DFT results

Cs2NaP (P63/mmc) by DFT-r2SCAN => density ρ 3.377 g cm⁻³, mean distance to the closest neighbouring atom 3.334 Å, a 5.262 Å, lattice constant c 13.12 Å, average nearest-neighbor distance around Cs (CN = 11) 3.845 Å
titanium vanadium arsenide (TiVAs) (P4/nmm) by DFT-r2SCAN => density ρ 6.024 g cm⁻³, mean distance to the closest neighbouring atom 2.525 Å, a 3.466 Å, lattice constant c 7.974 Å, mean As-site bond distance (CN = 6) 2.590 Å
strontium magnesium gold silicide (SrMgAu2Si2) (P-3m1) by DFT-r2SCAN => density ρ 7.661 g cm⁻³, mean distance to the closest neighbouring atom 2.703 Å, a 4.339 Å, lattice constant c 7.472 Å, mean Au-site bond distance (CN = 7) 2.730 Å
Ti3VC2Sn2 (P3m1) by DFT-r2SCAN => density ρ 6.522 g cm⁻³, mean distance to the closest neighbouring atom 2.308 Å, a 3.156 Å, lattice constant c 13.46 Å, average distance from the Sn site to its first coordination shell 3.003 Å
ordered Ag2Te0.75Se0.25 (P1) by DFT-r2SCAN => density ρ 8.122 g cm⁻³, mean distance to the closest neighbouring atom 2.751 Å, a 4.535 Å, lattice parameter b 7.390 Å, lattice constant c 8.082 Å, average nearest-neighbor distance around Te (CN = 6) 2.864 Å
Y2RuPtZn (Imm2) by DFT-r2SCAN => density ρ 8.893 g cm⁻³, mean distance to the closest neighbouring atom 2.710 Å, a 4.128 Å, lattice parameter b 8.312 Å, lattice constant c 5.871 Å, mean Pt-site bond distance (CN = 10) 2.900 Å
strontium lead selenide (SrPbSe2) (R-3m) by DFT-r2SCAN => density ρ 6.184 g cm⁻³, mean distance to the closest neighbouring atom 3.121 Å, a 4.410 Å, lattice constant c 21.66 Å, mean Sr-site bond distance (CN = 6) 3.121 Å
strontium palladium arsenide (SrPdAs) (I4_1md) by DFT-r2SCAN => density ρ 6.363 g cm⁻³, mean distance to the closest neighbouring atom 2.759 Å, average nearest-neighbor distance around Pd (CN = 3) 2.500 Å